| Crystal | Space group | Case | Functional | Remark | Result |
|---|---|---|---|---|---|
| low-cristobalite SiO₂(101) with 4.9 OCH₃ per square nanometre | - | etch step (*O)3Si(OCH3) + H2O(g) → (*O)2Si(OCH3)(OH) + *OH (H2O breaking the Si-O back bond), 1.63 nm² surface cell | RPBE//r²SCAN+rVV10 | r2SCAN+rVV10 missed its lab check on barriers | forward barrier from the adsorbed state 1.72 eV; transition-state energy minus the sum of the isolated reactant energies 1.75 eV; back-reaction barrier 1.09 eV |
| diamond cubic Si | Fd-3m | Sb_Si-Te_Si associate, 0 charge state, S = 1/2, near-C3v symmetry | DD-PBE0 on HSE06 geometries | the cell is far too small for this state | total net spin on antimony atoms 0.01 electrons; total net spin on silicon atoms 0.96 electrons; total net spin on tellurium atoms 0.03 electrons |
| interstitial O in amorphous In-Ga oxide (In:Ga = 3:1) | - | mean over sites, Fermi level at the conduction band minimum, against ½O2 | HSE06 (relaxed in HSE06) | a learned potential made the glass; not checked against measurements, and a related check on crystals missed | charged-state formation energy (q = -2) -0.40 eV |
| Ta at the Σ5 (001) twist grain boundary in fcc Cu | - | substituting for Cu, 1.56 solute atoms per nm² | PBEsol + Landauer transport | the same calculation in r2SCAN missed its lab check on pure metals' clean boundaries; may not be converged | additional specific resistance due to the solute 0.36 fΩ m²; resistance–area product (RA) 0.520 fΩ m²; mean electron reflection probability 36.6 %; Landauer conductance per unit area 0.7037 ×10¹⁵ S/m² |
| bilayer of MoSiGeN4 (N-Si-N-Mo-N-Ge-N from the bottom) on MoSiGeN4 (N-Ge-N-Mo-N-Si-N from the bottom) in AbBcBbA BcCaCcB stacking | - | stacking order: bottom → top, anions: uppercase | rev-vdW-DF2 with spin-orbit coupling | not checked against measurements | valence band maximum at the Γ point with respect to the top-surface vacuum level -5.778 eV; layer-resolved VBM weight (layer 1, numbered bottom to top) 95 %; layer-resolved VBM weight (layer 2, numbered bottom to top) 5 %; E_C(K) − E_vac,top -4.592 eV; share of the CBM partial charge density in layer 1 from the bottom 0.00 %; share of the CBM partial charge density in layer 2 from the bottom 100 % |
| a-InGaZnO (In:Ga:Zn = 1:3:6) | - | 21 Ga atoms, no defects, quench #8 | DFT-r2SCAN | not checked against measurements; a learned potential made the glass | mean initial-state ΔE_B(Ga 1s) for the 20 sites with Ga–O coordination number 4 (zero at the mean of all Ga sites) 0.00 eV |
| MgZnSe₂ (magnesium zinc selenide) | P-4m2 | Wᵢ, chemically ordered alloy | r²SCAN+rVV10 with HSE06 band edges | a lower state may be missing; spin-orbit coupling matters here, and is left out; less sure for a partly filled d or f shell; an unsure finite-size correction; the host's gap may be too narrow | triple donor level (+3/+2) above E_v 0.95 eV; triple donor level (+3/+2) below E_c 1.99 eV |
| Mg,Mo-codoped polar orthorhombic ZrO₂ (Pca2₁) with 6.25% Mg and 6.25% Mo on the cation sites | - | cell and ions relaxed to zero stress, single Zr₂₈Mg₂Mo₂O₆₄ SQS cell | DFT-HSE06 | not checked against measurements | isotropic aggregate bulk modulus, (K_V + K_R)/2 151 GPa; isotropic aggregate shear modulus, (G_V + G_R)/2 85 GPa |